Computed values

With HSE06, we obtain for a (100)-oriented tetragonal Cd2 Hg2 Te5 Zn1 surface (I4̄m2, no. 119) (4.5 Å film) a mean nearest-neighbour (NN) spacing of 2.709 Å, a geometric slab thickness excluding atomic radii of 2.904 Å and a smallest interatomic separation of 2.579 Å.
Calculations on the (010) surface of Y4N2Te3 (C2/m) (6.1 Å film) with r²SCAN yield a mean nearest-neighbour (NN) spacing of 2.452 Å, a geometric slab thickness excluding atomic radii of 4.636 Å and a smallest interatomic separation of 2.069 Å.
Calculations on a (010)-oriented orthorhombic C2 Co1 Pu1 surface (Amm2, no. 38) (6.7 Å film) with PBEsol (remark: doubtful) yield a mean nearest-neighbour (NN) spacing of 1.795 Å, a geometric slab thickness excluding atomic radii of 5.711 Å and a smallest interatomic separation of 1.354 Å.
Calculations on a (001)-oriented tetragonal Ag1 Sr4 surface (I4/m, no. 87) (8.1 Å film) with r²SCAN yield a mean nearest-neighbour (NN) spacing of 3.340 Å, a geometric slab thickness excluding atomic radii of 6.195 Å and a smallest interatomic separation of 3.242 Å.
Calculations on a (001)-oriented tetragonal Ag4 As2 Ba1 surface (P4₂/mnm, no. 136) (4.3 Å film) with r²SCAN yield a mean nearest-neighbour (NN) spacing of 2.617 Å, a geometric slab thickness excluding atomic radii of 5.171 Å and a smallest interatomic separation of 2.536 Å.
With PBEsol, we obtain for a (100) slab of tetragonal Li₂PtF₆ (lithium hexafluoroplatinate(IV)) (P4₂/mnm, no. 136) (4.6 Å film) a mean nearest-neighbour (NN) spacing of 1.867 Å, a geometric slab thickness excluding atomic radii of 4.269 Å and a smallest interatomic separation of 1.749 Å.
Calculations on a (110)-oriented tetragonal Au1 In2 Pd1 surface (P4/mmm, no. 123) (9.4 Å film) with r²SCAN yield a mean nearest-neighbour (NN) spacing of 2.827 Å, a geometric slab thickness excluding atomic radii of 7.398 Å and a smallest interatomic separation of 2.714 Å.
Calculations on a (100)-oriented orthorhombic Cu1 Fe1 Pt1 surface (Imm2, no. 44) (4.0 Å film) with PBEsol yield a mean nearest-neighbour (NN) spacing of 2.491 Å, a geometric slab thickness excluding atomic radii of 2.637 Å and a smallest interatomic separation of 2.326 Å.